Within r2SCAN, the point defect Ru_Si in zinc metasilicate ilmenite (1-in-8 replacement) is found to have a lattice parameter along the a axis of 4.807 angstrom, a c lattice constant of 13.77 angstrom, an average of the 6 shortest interatomic distances from the doping site of 1.977 angstrom and an atomic volume change ΔΩ/Ω0 of 2.495 %.
In substituting for Sn in HfSnPt2S8 (Cm) (1 in 4) was studied in r2SCAN+D3(BJ), where its lattice parameter along the a axis equals 23.14 angstrom, its unit-cell edge length b equals 3.591 angstrom, its c lattice constant equals 6.129 angstrom, its average of the 6 shortest interatomic distances from the doping site equals 2.583 angstrom and its atomic volume change ΔΩ/Ω0 equals -0.942 %.
tetragonal ordered Mg₃In₀.₇₅Ga₀.₂₅ (P4/mmm) was studied in r2SCAN, where its lattice parameter along the a axis equals 4.405 angstrom and its c lattice constant equals 17.89 angstrom.
hexagonal Nb₂TiN₃ (P-6m2) was studied in r2SCAN, where its lattice parameter along the a axis equals 2.936 angstrom, its c lattice constant equals 8.425 angstrom, its crystal density equals 7.279 g/cm³, its average nearest-neighbour interatomic distance equals 2.193 angstrom and its smallest interatomic separation equals 2.175 angstrom.